r2SCAN on r2SCAN+rVV10 geometries gives reacted MeOH (split into CH3O (on Si) and H (on N)) on bare β-Si3N4(0001) (coverage 0.67 per nm²) (remark: the surface is metastable, as it has a lower form; other products may be lower) an adsorbate-induced vacuum level shift relative to the adsorbate-free surface of -0.27 eV.
DFT-r2SCAN predicts that As on N's site next to interstitial Ga in wurtzite GaN (P63mc) (charge +3) (remark: such values missed their lab check) has an initial-state N 1s core-level shift (CLS) in binding energy vs. pristine bulk, mean over 2 atoms 2.4 Å from the defect centre of 1.94 eV, an initial-state N 1s core-level shift (CLS) in binding energy vs. pristine bulk, mean over 2 atoms 2.7 Å from the defect centre of 1.47 eV, a N 1s E$_{B}$(defective) − E$_{B}$(pristine) in the initial-state picture for an atom 3.1 Å from the defect centre of 1.99 eV and a N 1s E$_{B}$(defective) − E$_{B}$(pristine) in the initial-state picture for an atom 4.5 Å from the defect centre of 0.92 eV.